compound  system  functional  shortest bond from adsorbate C to surface Rh [Å]  C-H bond length within the adsorbate [Å]  C-O bond length within the adsorbate [Å]  O-H bond length within the adsorbate [Å]
CHOH adsorbed on F-precovered Rh(111) with 9.9 F atoms per nm²  1.01 nm² cell  rev-vdW-DF2  2.12  1.12  1.28  1.07